Simulation summary

Ga₃ZnCu₄Ca₂ (P4̄m2), neutral V_Ga defect (5-fold site), 30 atoms per supercell, pure elements as reference; DFT (r2SCAN); formation energy: 1.64 eV
Li2PdSb (F-43m), neutral Sb vacancy, 32-atom cell, from the pure elements; hybrid DFT (HSE06) (remark: doubtful: it includes the strain energy of another functional's geometry); formation energy: 2.42 eV
AlAu₂ (Cmc2₁), neutral V_Au defect (10-fold site), supercell size: 36 atoms, chemical potential limit: Al-rich; optPBE-vdW (remark: doubtful: it includes the strain energy of another functional's geometry); formation energy: -0.10 eV
AlYLa₁₄ (P4/mmm), neutral Al_La defect (site 1 of 5), 32 atoms per supercell, pure elements as reference; DFT (r2SCAN); formation energy: -0.59 eV
ZnPt₃Ba₂Si₄ (P4̄m2), neutral Siᵢ defect, 30 atoms per supercell, pure elements as reference; DFT (LDA) (remark: doubtful: it includes the strain energy of another functional's geometry); formation energy: 0.70 eV
MoW₃Se₅Te₃ (P1), neutral V_Se defect (site 2 of 5), 24 atoms per supercell, pure elements as reference; hybrid DFT (HSE06) (remark: doubtful: it includes the strain energy of another functional's geometry); formation energy: 3.38 eV
LuYLa₂O₆ (R3), neutral Oᵢ defect, 30 atoms per supercell, pure elements as reference; MACE-MPA-0 (machine-learned potential); formation energy: 0.08 eV
Pd₂PtSc₅ (Fmmm), neutral Pd_Pt defect, 32 atoms per supercell, pure elements as reference; r2SCAN+SOC (remark: doubtful: it includes the strain energy of another functional's geometry); formation energy: 1.15 eV
TlCdCsCl₆ (P312), neutral V_Cl defect, 27 atoms per supercell, pure elements as reference; hybrid DFT (HSE06); formation energy: 1.56 eV
SnSi₆ (C2/m), neutral V_Si defect (site 3 of 6), supercell size: 42 atoms, chemical potential limit: Sn-rich; DFT (r2SCAN); formation energy: 2.32 eV
Sn₃Pb₄S₄Se₃ (Cm), neutral V_Sn defect (site 3 of 3), 42 atoms per supercell, pure elements as reference; hybrid DFT (HSE06); formation energy: 0.83 eV
CdMg₃CsAs₃ (Pmm2), neutral V_Cd defect, 32 atoms per supercell, pure elements as reference; PBEsol+D3 (remark: doubtful: it includes the strain energy of another functional's geometry); formation energy: 2.27 eV
NaK₃P₂O₆F₂ (P3̄m1), neutral Pᵢ defect, 42 atoms per supercell, pure elements as reference; DFT (PBEsol); formation energy: 4.28 eV
NaAuPbTe2 (P-1), neutral Na vacancy, 30-atom cell, from the pure elements; hybrid DFT (HSE06) (remark: doubtful: it includes the strain energy of another functional's geometry); formation energy: 2.50 eV
In₂Zn₃Ge₃N₈ (Cmm2), neutral V_In defect (site 2 of 2), 32 atoms per supercell, pure elements as reference; DFT (r2SCAN); formation energy: 4.10 eV
Ti₄SiC₂S (P6̄m2), neutral V_Si defect, 32 atoms per supercell, pure elements as reference; SevenNet-0 (machine-learned potential); formation energy: 1.50 eV
Mo3Cr2N5 (P-6m2), neutral N vacancy (next to 6 Cr), 40-atom cell, from the pure elements; r2SCAN+rVV10; formation energy: 0.98 eV
InRh₂Nb₂Sb (I4̄2d), neutral Rh_In defect, 24 atoms per supercell, pure elements as reference; SOGGA (remark: doubtful: it includes the strain energy of another functional's geometry); formation energy: 2.97 eV
Al₃Ga₂ScN₆ (P3m1), neutral V_N defect (site 2 of 6), 36 atoms per supercell, pure elements as reference; DFT (PBEsol); formation energy: 4.22 eV
Mo₃TiS₇Se (Pm), neutral V_S defect (site 3 of 7), 24 atoms per supercell, pure elements as reference; r2SCAN+D3(BJ); formation energy: 2.60 eV
Ga₃In₂P₃As₂ (R3m), neutral V_Ga defect (site 3 of 3), 40 atoms per supercell, pure elements as reference; r2SCAN+D3(BJ)-ATM (remark: doubtful); formation energy: 4.44 eV
Sn₄Ge₂STe₅ (P3m1), neutral Ge_Te defect (site 1 of 5), 36 atoms per supercell, pure elements as reference; DFT (LDA) (remark: doubtful: it includes the strain energy of another functional's geometry); formation energy: 1.38 eV
Fe14GaGe (Cmmm), neutral Fe vacancy (site 2 of 6), 32-atom cell, from the pure elements; PET-OMat-S (machine-learned potential); formation energy: 2.13 eV
Hf2Nb2CN3 (P2/m), neutral N-on-C antisite, 32-atom cell, from the pure elements; DFT (PBEsol); formation energy: -1.85 eV